Q: What does HSE06 give for ZnCdO2 [P3m1]?
A: The calculated min. direct gap is 1.432 eV.

Q: What does B3LYP give for Al4Se3S [P3m1] (on the lattice of Ga4Se3S)?
A: The calculated min. direct gap is 3.148 eV.